Calculated properties

monoclinic rubidium hydrosulfide (RbHS) (space group P2$_{1}$/m); r2SCAN+rVV10; pressure coefficient of the mean refractive index: 30.88 10⁻³ per GPa; highest AO figure of merit for longitudinal acoustic waves: 24.3 10⁻¹⁵ s³/kg; max. Brillouin FOM (n⁷p²/ρv): 248 10⁻⁹ m² s/kg
SrPbS2 (space group P4/mmm); HSE06; theoretical E$_{g}$: 1.39 eV
hexagonal Y$_{2}$SiBr (space group P6$_{3}$/mmc); phonons alone in PBEsol, at 300 K; electronic mean free path ℓ at T = 300 K: 6.0 nm
orthorhombic K$_{2}$Ga$_{2}$As$_{2}$O$_{7}$ (space group Imm2); r2SCAN; average volume per atom: 18.0 A^3/atom
Ca2C (space group P4/mmm); r2SCAN; ΔE$_{f}$: -0.07 eV per atom
trigonal Zr$_{3}$CN$_{2}$ (space group P$\bar{3}$m1); r2SCAN; calculated density: 6.99 g/cm³; energy above the convex hull of competing phases: 14 meV/atom; cohesive energy E$_{c}$: 7.37 eV per atom; N(E$_{F}$): 0.30 per eV per atom
triclinic Mg$_{5}$ScAl$_{7}$Si$_{5}$N$_{18}$ (space group P1); r2SCAN; ε$_{∞}$: 4.30; lowest optical phonon frequency at Γ: 148 cm⁻¹; wavenumber of the highest vibrational mode at the Brillouin zone center with TO–LO splitting: 1013 cm⁻¹; average frequency of the IR-active modes: 480 cm⁻¹
ZnAlAsSe (space group R3m); r2SCAN; conduction-band effective mass: 0.15 m₀
vacancy-ordered double perovskite Cs2SnBr6 (space group Fm-3m); HSE06; theoretical minimum vertical gap between the valence and conduction bands: 2.50 eV
monoclinic BiMnCrS$_{4}$ (space group P2/m); r2SCAN+rVV10; calculated density: 5.31 g/cm³; energy above the convex hull of competing phases: 236 meV/atom; cohesive energy E$_{c}$: 3.79 eV per atom; N(E$_{F}$): 0.19 per eV per atom
trigonal RaGeTeO$_{6}$ (space group P312); r2SCAN; average volume per atom: 15.2 A^3/atom
orthorhombic indium monofluoride (InF) (space group Pbcm); r2SCAN; ΔE$_{f}$: -1.84 eV per atom
orthorhombic AuSbSe (space group Pca2$_{1}$); r2SCAN with spin-orbit coupling; r²SCAN spin-splitting energy ΔE at the VBM: 126 meV; r2SCAN spin splitting at the conduction band minimum: 96 meV; valley splitting Δ$_{v}$ of the valence band edge at the r²SCAN level: 126 meV
Ti2Sb (space group I4/mmm); r2SCAN; calculated density: 6.37 g/cm³; energy above the convex hull of competing phases: -23 meV/atom; cohesive energy E$_{c}$: 4.52 eV per atom; N(E$_{F}$): 0.70 per eV per atom
tetragonal Zr$_{7}$Sn (space group P4/mmm); LDA; ΔE$_{f}$: -0.18 eV per atom
demicheleite-(Cl) (bismuth sulfochloride); HSE06+D3; net magnetic moment μ: 0.00 Bohr magnetons per atom
chalcopyrite AgAlS2 (space group I-42d); r2SCAN with independent particles and HSE06's gap; electronic contribution to the relative permittivity at the independent-particle level: 5.13; reciprocal dispersive power: 18.5; difference in optical absorption threshold between polarizations: 0.27 eV; photovoltaic efficiency limit for an absorber thickness of 500 nm: 2.2 %; optical absorption coefficient α at 589 nm: 0.00 per μm
trigonal Ca$_{3}$Al$_{2}$Si$_{4}$ (space group P$\bar{3}$m1); r2SCAN; ΔE$_{f}$: -0.41 eV per atom
tetragonal Sr$_{2}$CoH$_{4}$ (space group I4/mmm); r2SCAN; ΔE$_{f}$: -0.43 eV per atom
trigonal SbSe$_{2}$ (space group P$\bar{3}$m1); PBEsol; ΔE$_{f}$: -0.16 eV per atom
monoclinic BaCuBr$_{3}$ (space group Cc); r2SCAN+rVV10; theoretical E$_{g}$: 3.01 eV
ScP3O9 (space group R3); r2SCAN (remark: without LO-TO splitting); highest-frequency Γ mode without LO–TO splitting: 1235 cm⁻¹
rhombohedral BaCu$_{2}$Si (space group R$\bar{3}$m), wavelength: 555, thickness: 10; PBEsol; CIELAB yellow-blue coordinate b*: 9; CIELAB chroma: 9; solar absorptance of a flat surface: 45 %; visible light transmittance of a film 10 nm thick: 40 %; photon-energy span of the hyperbolic band: 0.00 eV; difference in reflectivity between polarization directions at a wavelength of 555 nm: 14 points
cubic potassium auride oxide (K$_{3}$AuO) (space group Pm$\bar{3}$m); HSE06; theoretical E$_{g}$: 1.45 eV